DFT results

We ran r2SCAN+rVV10 on (OF₃)(PF₆) (P6₃, No. 173) and found that its magnetic moment is 0.00 μB per atom. We ran HSE06 on Zn2GeCl6 (Pna21) and found that its formation energy from the elements is -1.12 eV/atom. When CsAuSi₂Cl₆(110) (Pa3̄, No. 205) is calculated with r2SCAN, the surface energy is 0.09 J/m^2. We ran PBEsol on TiWC₂(101̄4) (R3̄m, No. 166) and found that its work function Φ is 4.51 eV. We ran r2SCANh on pyrochlore Pb₂Ta₂O₇ (Fd3̄m, No. 227) and found that its magnetic moment is 0.00 μB per atom. When Sc20Zr7N26 (R-3m) is calculated with r2SCAN, the C* (CIE L*C*h) is 32, the CIELAB lightness is 43, the a* (redness/greenness) is 29, the b* value is -13, the plasma energy (minimum over polarisation directions) is 2.61 eV and the intermediate-to-maximum principal plasma frequency ratio is 1. We ran LDA on La₂InH (P4/nmm, No. 129) and found that its D_calc is 6.72 g/cc, its decomposition energy ΔEd (compound minus competing phases) is 57 meV per atom and its Fermi-level density of states is 0.65 per eV per atom. We ran B3LYP on rutile GeO₂ (P4₂/mnm, No. 136) and found that its magnetic moment is 0.00 μB per atom. When TlPbZrNbO₆ (R3m, No. 160) (element: Zr) is calculated with harmonic phonons in HSE06 (as a correction to r2SCAN's), the lowest HSE06 optical phonon frequency at Γ (negative if imaginary) is 61 cm^-1, the highest Γ-point phonon frequency without LO-TO splitting (HSE06) is 842 cm^-1, the phonon ω_min over cell-doubling q (HSE06, < 0 if imaginary) is 34 cm^-1, the frequency of the most unstable phonon mode in HSE06 (negative, or 0 if all modes are stable) is 0 cm^-1, the maximum phonon frequency (HSE06) is 848 cm^-1 and the mean phonon wavenumber at the HSE06 level is 287 cm^-1. We ran r2SCAN on LiCuTe (F4̄3m, No. 216) and found that its formation energy from the elements is -0.62 eV/atom. When CuScTe2 (P3m1) is calculated with HSE06, the calculated Eg^dir is 1.48 eV and the calculated band gap in the presence of spin-orbit coupling is 0.57 eV. We ran r2SCAN on Ta5W2Mo2B2 (Cmmm) and found that its calculated Eg is 0.00 eV.